Calculated properties

Calculations on an O vacancy near the interface of Al2O3 on 4H-SiC(0001) (0.5 Å into the amorphous Al2O3 from interface 2, the C face, (000-1), of 4H-SiC against Al2O3, total charge +1, reaction: H in the O vacancy → the vacancy + H on a nearby anion) with HSE (remark: one path at one site in one model; the reactants have a lower arrangement; not checked against measurements) yield a forward energy barrier of 2.35 eV.